Sc₄IrNi₂Zn (space group R3̄m), -0.5% uniaxial strain along [1-100]
functional: r²SCAN
DOS within ~0.2 eV of EF: 0.578 states/eV per atom
strain energy Es: 0.221 meV atom⁻¹
uniaxial stress (+ tensile, − compressive): -0.704 GPa

Fe₅Sn (space group P3̄m1), -4.5% biaxial strain in the (0001) plane, other dimensions held
functional: v2-sregTM
DOS within ~0.2 eV of EF: 0.710 states/eV per atom
spin polarization near EF: -23.09 %
largest atomic spin magnetic moment: 2.356 μ_B